Simulation summary

MgCdZnO3 in No. 44, [100] axis strained uniaxially by -1.5% / DFT-PBE / lowest ω_opt(Γ) (< 0 if imaginary): 80.90 cm⁻¹
YSiGeNbSe8 in I-4m2 / DFT (LDA) / mass density: 5.149 g/cm3 / average nearest-neighbour interatomic distance: 2.382 Å / unit cell dimension a: 8.659 Å / unit-cell edge length c: 7.865 Å / Se-site bond distance averaged over the first neighbor shell: 2.311 Å
K2Pb2Se5 in No. 15 / SCAN / theoretical lowest direct band-gap energy E_dir: 1.403 eV
TiVFe2 in No. 123 / DFT-PBE / net magnetic moment μ: 0.16 μ_B/atom
FeSe in P63mc / DFT (r2SCAN) (remark: not the ground state) / density of states N(E) averaged over approximately E_F ± 0.2 eV: 0.897 states/eV per atom / spin polarization P close to the Fermi level: -86.02 % / maximum local spin moment: 3.414 μ_B
double perovskite Ba2ScNbO6 / DFT-PBEsol / shear modulus (VRH average): 98.61 GPa / Hill-averaged Young's modulus: 245.6 GPa / Poisson's ratio ν_H in the Hill approximation: 0.245 / longitudinal sound velocity v_l (polycrystalline): 6.892 km/s / aggregate shear-wave velocity V_S: 4.005 km/s
Ga6SbPTe4 in No. 12 / DFT-PBEsol / cell volume per atom: 23.4 Å³ per atom
SnSSe, sheet / HSEsol / theoretical lowest direct band-gap energy E_dir: 1.264 eV
Cd4SSe2Te in No. 6 / SCAN / formation energy: -0.64 eV/atom
InBi in F-43m / DFT-PBEsol / total energy with respect to the Immm structure: 48.02 meV atom⁻¹
NiCu in Pm-3m / MACE-MPA-0 (machine-learned potential) / total energy with respect to the P4/mmm structure: 46.53 meV atom⁻¹
Mo2CoPdSi2 in No. 166 / DFT (LDA) / lowest ω_opt(Γ) (< 0 if imaginary): 128.5 cm⁻¹
BN in P-6m2, +2% biaxial strain in the (0001) plane / r²SCAN+rVV10 / strain energy E_s: 23.23 meV atom⁻¹ / mean in-plane stress σ_∥ (positive = tensile): 20.73 GPa
CdSiN2 in P-6m2, on the lattice of ZnSiN2 / revTPSS / density of states N(E) averaged over approximately E_F ± 0.2 eV: 0.339 states/eV per atom / mean Fermi speed: 5.804 10⁵ m/s
Sn3PO4F3 in No. 146, biaxial ε_∥ = +0.5%, (0001) plane / DFT (LDA) / directionally averaged hole effective mass (harmonic mean): 2.561 mₑ / strain energy E_s: 0.098 meV atom⁻¹ / mean in-plane stress σ_∥ (positive = tensile): 0.203 GPa
NiCu3 in No. 221, constrained to the PtCu3 lattice / EAM (force field) (remark: without LO-TO splitting) / highest optical phonon frequency at Γ: 279 cm⁻¹